Calculated properties

We ran r2SCAN+rVV10 on the reaction Si-Si + NH3 → Si-NH2 + H-Si of one molecule with one Si-Si bond in a-SiOₓ (x = 1.75, Si$_{40}$O$_{70}$ model) (reactants, molecule in place by a typical 2.32 Å Si–Si bond, attacked Si bonded to 3 O and 1 Si, the Si that leaves bonded to 2 O and 2 Si at 106°, 106° and 117° to the bond) (remark: the glass is a bond-switching model; other bonds change too) and found that its q$_{Bader}$(attacked Si) is 2.36 e, its QTAIM charge of the leaving Si atom is 1.80 e, its AIM charge on the nitrogen atom from the reactant molecule is -1.41 e and its net atomic charge of the transferred H from Bader analysis is 0.50 e.
When the reaction Si-O + H2 → Si-H + H-O of one molecule with one Si-O bond in Si$_{4}$O$_{5}$N$_{2}$ with an amorphous structure (bare-glass geometry at one representative 1.65 Å bond, attacked Si (2 O, 2 N), leaving O (2 Si, 139° to the bond)) is calculated with r2SCAN+rVV10 (remark: a learned potential made the glass), the q$_{Bader}$(attacked Si) is 3.18 e and the QTAIM charge of the leaving O atom is -1.64 e.
When the reaction Si-CH3 + H2S → Si-SH + CH4 of one molecule with one Si-CH3 bond in hydrogenated amorphous silicon-carbon alloy (a-SiC:H) with 42 at.% H (model composition Si$_{40}$C$_{44}$H$_{60}$) (one representative 1.86 Å Si–C bond, attacked Si bonded to 4 C, leaving C bonded to 3 H and 1 Si at 107°, 113° and 114° to the bond, molecule beside it, before reaction) is calculated with r2SCAN+rVV10 (remark: the glass is a bond-switching model), the q$_{Bader}$(attacked Si) is 2.75 e, the QTAIM charge of the leaving C atom is -0.77 e, the AIM charge on the sulfur atom from the reactant molecule is 0.06 e and the net atomic charge of the transferred H from Bader analysis is 0.01 e.
We ran r2SCAN+rVV10 on the reaction Si-OH + HBr → Si-Br + H2O of one molecule with one Si-OH bond in amorphous SiO$_{2}$ network averaging 1/6 OH group per Si atom (model stoichiometry Si$_{36}$O$_{75}$H$_{6}$) (at one 1.61 Å bond picked for a low transition state, with the attacked Si bonded to 4 O, and the leaving O to 1 H and 1 Si at an angle of 125° to the bond, in the product) (remark: the glass is a bond-switching model) and found that its q$_{Bader}$(attacked Si) is 3.16 e and its AIM charge on the bromine atom from the reactant molecule is -0.69 e.
When the reaction Si-O + H2O → Si-OH + H-O of one molecule with one Si-O bond in amorphous TiSi2O6 (at one 1.64 Å bond picked for a low product, with the attacked Si bonded to 4 O, and the leaving O to 1 Si and 1 Ti at an angle of 140° to the bond, in the product) is calculated with r2SCAN+rVV10 (remark: a learned potential made the glass), the q$_{Bader}$(attacked Si) is 3.25 e, the QTAIM charge of the leaving O atom is -1.15 e, the AIM charge on the oxygen atom from the reactant molecule is -1.47 e and the net atomic charge of the transferred H from Bader analysis is 0.68 e.
When the reaction Si-H + HCl → Si-Cl + H2 of one molecule with one Si-H bond in hydrogenated amorphous silicon (a-Si:H) containing 10% hydrogen (H$_{12}$Si$_{108}$ supercell) (at one 1.5 Å bond picked for a low product, with the attacked Si bonded to 1 H and 3 Si, and the leaving H to 1 Si, at the transition state) is calculated with r2SCAN+rVV10 (remark: a learned potential made the glass), the q$_{Bader}$(attacked Si) is 0.17 e, the QTAIM charge of the leaving H atom is -0.34 e, the AIM charge on the chlorine atom from the reactant molecule is -0.64 e and the net atomic charge of the transferred H from Bader analysis is 0.21 e.
When the reaction Si-O + H2S → Si-SH + H-O of one molecule with one Si-O bond in HfSiO$_{4}$ with an amorphous structure (at one Si–O bond, 1.63 Å long, picked to give a low transition state, the attacked Si bound to 4 O and the leaving O bound to 1 Si and 1 Hf at 121° to the bond, once reacted) is calculated with r2SCAN+rVV10 (remark: a learned potential made the glass; other bonds change too), the q$_{Bader}$(attacked Si) is 3.13 e, the QTAIM charge of the leaving O atom is -1.27 e, the AIM charge on the sulfur atom from the reactant molecule is -0.78 e and the net atomic charge of the transferred H from Bader analysis is 0.66 e.
When the reaction Si-O + HCl → Si-Cl + H-O of one molecule with one Si-O bond in glassy SiO$_{2}$ of low density (clean site, no molecule yet, reactive Si–O bond of 1.64 Å, one chosen for a low product, attacked Si bound to 4 O, leaving O bound to 2 Si, angle 134° to the bond) is calculated with r2SCAN+rVV10 (remark: the glass is a bond-switching model), the q$_{Bader}$(attacked Si) is 3.27 e and the QTAIM charge of the leaving O atom is -1.63 e.